Simulation summary

When an O atom (bonded to 2 In, 1 Ga and 1 Zn; 3.01 Å from the defect) at an O vacancy (charge +2; the missing O was bonded to 2 In and 2 Zn; nearest metals Zn at 2.1 Å, In at 2.3 Å, In at 2.3 Å, Zn at 2.4 Å and Zn at 3.5 Å) in amorphous indium gallium zinc oxide with an atomic ratio of In:Ga:Zn = 2:1:3 is calculated with HSE06 on r2SCAN geometries (remark: such values missed their lab check; a learned potential made the glass), the ¹⁷O C_Q is -3.39 MHz.
When an O atom (neighbours Zn at 2.03 Å (which has 5 O), In at 2.08 Å (6 O), Zn at 2.08 Å (4 O), In at 2.10 Å (4 O); 3.17 Å from the defect) at an O vacancy holding one H (charge -1; as H on metal; the missing O was bonded to 1 In, 1 Ga and 1 Zn; nearest metals Ga at 1.5 Å, In at 1.9 Å, Zn at 2.4 Å, Ga at 3.4 Å and Ga at 3.6 Å) in amorphous indium gallium zinc oxide with an atomic ratio of In:Ga:Zn = 2:1:1 is calculated with LAK on r2SCAN geometries (remark: such values missed their lab check; a learned potential made the glass; it may ionize in a larger cell; metals trap two of the electrons, and in HSE06 such forms are almost never as stable as charge +1; the sign means little, as η is near 1), the ¹⁷O C_Q is -2.46 MHz and the EFG tensor asymmetry is 0.81.
We ran HSE06 on r2SCAN geometries on an O atom (bonded to 3 In and 1 Ga at 1.90 to 2.29 Å) in amorphous In-Ga oxide (In:Ga = 1:1) (defect-free, quenched sample 8) (remark: such values missed their lab check; a learned potential made the glass) and found that its ¹⁷O C_Q is 2.44 MHz.
When an O atom (bonded to 4 In; 3.71 Å from the defect) at interstitial H (charge +1; as a hydroxyl; nearest metals In at 2.7 Å, In at 2.7 Å, In at 2.9 Å, Zn at 3.1 Å and In at 3.1 Å) in amorphous In-Ga-Zn oxide (In:Ga:Zn = 10:1:1) is calculated with r²SCAN (remark: such values missed their lab check; a learned potential made the glass), the ¹⁷O C_Q is -2.26 MHz and the EFG tensor asymmetry is 0.43.
When an O atom (bonded to 1 In, 1 Ga and 1 Zn; 2.02 Å from the defect) at interstitial H (charge +1; as a hydroxyl; nearest metals Ga at 2.4 Å, Zn at 2.5 Å, In at 2.6 Å, In at 3.1 Å and Zn at 3.1 Å) in a-InGaZnO4 (cooling rate 3 K/ps) is calculated with LAK on r2SCAN geometries (remark: such values missed their lab check; a learned potential made the glass), the ¹⁷O C_Q is 4.77 MHz.
We ran r²SCAN on an O atom (bonded to 3 Ga at 1.83 to 1.92 Å) in amorphous indium gallium zinc oxide with an atomic ratio of In:Ga:Zn = 1:3:2 (pristine, quenched model 8) (remark: such values missed their lab check; a learned potential made the glass) and found that its ¹⁷O C_Q is 6.55 MHz and its EFG tensor asymmetry is 0.05.
When an O atom (bonded to 3 In and 1 Zn; to 3 In without the defect; 2.83 Å from the defect) at an O vacancy holding one H (charge -1; as H on metal; the missing O was bonded to 2 In and 2 Zn; nearest metals Zn at 1.9 Å, In at 1.9 Å, Zn at 2.4 Å, In at 2.6 Å and Zn at 3.0 Å) in amorphous oxide of In and Zn in the atomic ratio 1:2 is calculated with HSE06 on r2SCAN geometries (remark: such values missed their lab check; a learned potential made the glass; it may ionize in a larger cell; metals trap two of the electrons, and in HSE06 such forms are almost never as stable as charge +1; the sign means little, as η is near 1), the ¹⁷O C_Q is -2.63 MHz.
When an O atom (bonded to 3 In and 1 Ga; 2.71 Å from the defect) at interstitial H (charge -1; as H on metal; nearest metals Ga at 1.7 Å, In at 2.2 Å, In at 2.8 Å, Ga at 2.9 Å and Ga at 3.1 Å) in amorphous In-Ga oxide (In:Ga = 2:1) is calculated with HSE06 on r2SCAN geometries (remark: such values missed their lab check; a learned potential made the glass; the structure isn't a minimum in HSE06; usually not the lowest form at this charge), the ¹⁷O C_Q is -3.34 MHz.
We ran r²SCAN on an O atom (bonded to 1 In, 1 Ga and 1 Zn; 2.70 Å from the defect) at an O vacancy holding one H (charge +1; as H on metal; the missing O was bonded to 4 Zn; nearest metals Zn at 1.9 Å, Zn at 1.9 Å, Zn at 1.9 Å, Zn at 2.2 Å and Ga at 3.4 Å) in amorphous indium gallium zinc oxide with an atomic ratio of In:Ga:Zn = 5:1:6 (remark: such values missed their lab check; a learned potential made the glass) and found that its ¹⁷O C_Q is 4.00 MHz and its EFG tensor asymmetry is 0.37.
When an O atom (bonded to 1 In and 3 Zn; 3.35 Å from the defect) at an O vacancy (charge 0; the missing O was bonded to 1 In and 2 Zn; nearest metals Zn at 1.7 Å, In at 1.8 Å, Zn at 2.3 Å, Zn at 3.4 Å and Zn at 3.5 Å) in amorphous In-Zn oxide (In:Zn = 1:1) is calculated with r²SCAN (remark: such values missed their lab check; a learned potential made the glass; the structure isn't a minimum in HSE06), the ¹⁷O C_Q is -1.55 MHz and the EFG tensor asymmetry is 0.52.
When an O atom (bonded to 2 In and 2 Zn; 2.90 Å from the defect) at an O vacancy holding one H (charge +1; as H on metal; the missing O was bonded to 3 In and 1 Zn; nearest metals Zn at 1.9 Å, In at 2.1 Å, In at 2.2 Å, In at 2.8 Å and Zn at 3.0 Å) in amorphous indium gallium zinc oxide with an atomic ratio of In:Ga:Zn = 5:1:3 is calculated with HSE06 on r2SCAN geometries (remark: such values missed their lab check; a learned potential made the glass), the ¹⁷O C_Q is 4.57 MHz.
We ran HSE06 on r2SCAN geometries on an O atom (bonded to 1 Ga and 3 Zn; 3.86 Å from the defect) at an O vacancy holding one H (charge +1; as H on metal; the missing O was bonded to 1 Ga and 2 Zn; nearest metals Zn at 1.7 Å, Zn at 1.9 Å, Ga at 2.4 Å, Zn at 2.8 Å and Zn at 2.8 Å) in amorphous Ga-Zn oxide (Ga:Zn = 1:5) (remark: such values missed their lab check; a learned potential made the glass) and found that its ¹⁷O C_Q is -3.97 MHz.